Within r²SCAN, the neutral V_Li defect in LiMg₂Pt [Fm-3m] (32 atoms/cell) is found to have a density of states N(E) averaged over approximately EF ± 0.4 eV of 0.329 states/eV per atom.